Simulation summary

Fe7O11 (C2/c) (double counting: following, bands: pbesol, kelvin: 600) was studied in PBEsol+DMFT at 600 K, where its relative spectral weight of the magnetic ions at the poorer edge of that gap equals 10 %.

ordered MoOBr0.5Cl2.5 (P2_1) was studied in PBEsol+DMFT at 600 K, where its relative spectral weight of the magnetic ions at the poorer edge of that gap equals 64 %.

Within PBEsol+DMFT at 600 K, Sr2FeRuO6 (C2/m) (double counting: following, kelvin: 600) is found to have a relative spectral weight of the magnetic ions at the poorer edge of that gap of 17 %.

FeRu(BO3)2 (R-3) (double counting: following, kelvin: 600) was studied in PBEsol+DMFT at 600 K, where its relative spectral weight of the magnetic ions at the poorer edge of that gap equals 78 %.

Mg2CoO4 (P4122) (double counting: following, bands: pbesol, kelvin: 600) was studied in PBEsol+DMFT at 600 K, where its relative spectral weight of the magnetic ions at the poorer edge of that gap equals 78 %.

PbNiO(BO3) (Pnma) (double counting: following, bands: pbesol, kelvin: 600) was studied in PBEsol+DMFT at 600 K, where its relative spectral weight of the magnetic ions at the poorer edge of that gap equals 39 %.

Within PBEsol+DMFT at 600 K, Fe5O8 (P2_1/c) (double counting: following, bands: pbesol, kelvin: 600) is found to have a relative spectral weight of the magnetic ions at the poorer edge of that gap of 11 %.

NiMoCl6 (R-3) (double counting: following, kelvin: 600) was studied in PBEsol+DMFT at 600 K, where its relative spectral weight of the magnetic ions at the poorer edge of that gap equals 0.00 %.

Na2NiScO4 (P-1) (double counting: following, bands: r2scan, kelvin: 600) was studied in r2SCAN+DMFT at 600 K, where its relative spectral weight of the magnetic ions at the poorer edge of that gap equals 46 %.

MoOCl3 (P-42_1m) (double counting: following, bands: pbesol, kelvin: 600) was studied in PBEsol+DMFT at 600 K, where its relative spectral weight of the magnetic ions at the poorer edge of that gap equals 64 %.

HoCrTeO6 (P-31c) was studied in PBEsol+DMFT at 600 K (remark: 4f levels left out), where its relative spectral weight of the magnetic ions at the poorer edge of that gap equals 65 %.

Within r2SCAN+DMFT at 600 K, Ca2VO4 (Cmce) (double counting: following, bands: r2scan, kelvin: 600) is found to have a relative spectral weight of the magnetic ions at the poorer edge of that gap of 0.00 %.

ZnNiRuO4 (P4122) was studied in PBEsol+DMFT at 600 K, where its relative spectral weight of the magnetic ions at the poorer edge of that gap equals 0.00 %.

BeNiScO4 (Pnma) (double counting: following, bands: pbesol, kelvin: 600) was studied in PBEsol+DMFT at 600 K, where its relative spectral weight of the magnetic ions at the poorer edge of that gap equals 0.00 %.

Fe4O7 (C2/c) (double counting: following, bands: pbesol, kelvin: 600) was studied in PBEsol+DMFT at 600 K, where its relative spectral weight of the magnetic ions at the poorer edge of that gap equals 32 %.

NiAl3O4(OH)4 (P-1) was studied in PBEsol+DMFT at 600 K, where its relative spectral weight of the magnetic ions at the poorer edge of that gap equals 46 %.